Simulation summary

* PtAu₂ (space group I4/mmm), neutral Pt on the Au site (Pt_Au), supercell of 27 atoms, under platinum-rich conditions: DFT-r2SCAN formation energy E_f 0.1 eV